Simulation summary

formula  space group  case  functional  remark  result
SnZnSSe  -  point defect In(Zn) in a sheet, substituted fraction x = 1/9  HSE12s  doubtful: the k-mesh, or the interpolation on it, may be too coarse  EA 4.15 eV
V2PdCu  P4/mmm  point defect Ag(Cu), substituted fraction x = 1/8  HISS  -  DOS near EF (about ±0.4 eV) 0.535 states/eV per atom
VNi3Se4  P-43m  -  PBEsol+DMFT  -  largest lasting magnetic moment of any d shell in the paramagnetic regime 0.268 Bohr magnetons; largest instantaneous d-electron local moment 1.832 Bohr magnetons
MoCrC2  P-3m1  point defect V(Cr) (q = 0) (site 2 of 2), 32-site supercell  PBEsol+DMFT  -  largest lasting magnetic moment of any d shell in the paramagnetic regime 0.324 Bohr magnetons; largest instantaneous d-electron local moment 1.911 Bohr magnetons
Ca2NF (001) surface  Fd-3m  film 4.9 angstroms in thickness  r²SCAN+D3(BJ)  -  EA 1.46 eV
Cu2SiSSe2  Cmc21  (100) surface, 11.4 Å film  MS-PBEl  -  EA 3.27 eV
TaSi2  P3_112  vanadium on the silicon site, substituted fraction x = 1/18  PBEsol  -  substitution energy E_sub 1.55 eV
beta-Ge3N4  -  point defect Fe(Ge), substituted fraction x = 1/18  MS0  doubtful: it includes the strain energy of another functional's geometry  substitution energy E_sub 2.34 eV